First-principles data

The neutral H(i) defect in NbTiSiGe [Cm, No. 8] (32-atom cell) was studied in r2SCAN meta-GGA, where its density of states within about 0.4 eV of the Fermi energy equals 0.443 states/eV per atom.
The In(Sn) defect (site 2 of 2) in Sn2SiGe3 [P3m1, No. 156] (25% In) was studied in r2SCAN meta-GGA, where its density of states within about 0.4 eV of the Fermi energy equals 0.166 states/eV per atom.
The neutral H(i) defect in TiTa3Si8 [C222, No. 21] (24-atom cell) was studied in LAK, where its density of states within about 0.4 eV of the Fermi energy equals 0.264 states/eV per atom.
The Cu(Au) defect in AuNb3 [Pm-3n, No. 223] (1 in 8) was studied in r2SCAN meta-GGA, where its density of states within about 0.4 eV of the Fermi energy equals 1.107 states/eV per atom.